DFT results

r2SCAN gives La2VIr3P4 (P-4m2) an elastic constant (C11) of 271 GPa, an elastic constant (C12) of 104 GPa, an elastic constant (C13) of 110 GPa, an elastic constant (C33) of 236 GPa, an elastic constant (C44) of 83.1 GPa and an elastic constant (C66) of 70.1 GPa.

r2SCAN+U predicts that perovskite CrPuO3 has an elastic constant (C44) of 93.4 GPa, an elastic constant (C55) of 113 GPa and an elastic constant (C66) of 103 GPa.

r2SCAN gives orthorhombic BaPd2Zn5 (Immm, No. 71) an elastic constant (C11) of 74.7 GPa, an elastic constant (C12) of 35.8 GPa, an elastic constant (C13) of 29.9 GPa, an elastic constant (C22) of 95.7 GPa, an elastic constant (C23) of 37.7 GPa and an elastic constant (C33) of 63.0 GPa.

r2SCAN gives Sc2AsSe (Pmmn) an elastic constant (C11) of 160 GPa, an elastic constant (C12) of 33.5 GPa, an elastic constant (C13) of 66.9 GPa, an elastic constant (C22) of 210 GPa, an elastic constant (C23) of 32.0 GPa and an elastic constant (C33) of 155 GPa.